Simulation summary

When a gallium–boron defect pair (Gaᵢ–B_Ga) in gallium mononitride (GaN) (net charge 0, electron spin 1/2, roughly Cs local symmetry) is calculated with HSE06 hybrid DFT, the net spin on all the B atoms is 0.21 electrons, the net spin on all the Ga atoms is 0.27 electrons and the net spin on all the N atoms is 0.52 electrons. When a vacancy–oxygen defect pair (Va_B–O_N) in c-boron nitride (net charge -1, electron spin 1/2, roughly Cs local symmetry) is calculated with PBEsol on HSE06 geometries, the net spin on all the B atoms is 0.02 electrons, the net spin on all the N atoms is 0.98 electrons and the net spin on all the O atoms is 0.00 electrons. We ran PBEsol on HSE06 geometries on a magnesium–boron defect pair (Mg_Si–B_C) in 4H-carborundum (4H polytype, q = -2, S = 1/2, C(k)–Si(k) pair, ≈C_3v) and found that its net spin on all the B atoms is 0.47 electrons, its net spin on all the C atoms is 0.28 electrons, its net spin on all the Mg atoms is 0.10 electrons and its net spin on all the Si atoms is 0.15 electrons. We ran r²SCAN on HSE06 geometries on a scandium–boron defect pair (Sc_Mg–B_Mg) in magnesium monoxide (MgO) (net charge -1, electron spin 1/2, roughly Cs local symmetry) and found that its net spin on all the B atoms is 0.58 electrons, its net spin on all the Mg atoms is 0.06 electrons, its net spin on all the O atoms is 0.23 electrons and its net spin on all the Sc atoms is 0.14 electrons. When a phosphorus–boron defect pair (P_Si–B_Si) in sinoite (disilicon dinitride oxide) (charge state +1, total spin 1/2, approximate point group C1) is calculated with DD-PBE0 on HSE06 geometries (remark: not fully relaxed), the net spin on all the B atoms is -0.01 electrons, the net spin on all the N atoms is 0.93 electrons, the net spin on all the O atoms is 0.08 electrons, the net spin on all the P atoms is 0.00 electrons and the net spin on all the Si atoms is 0.00 electrons.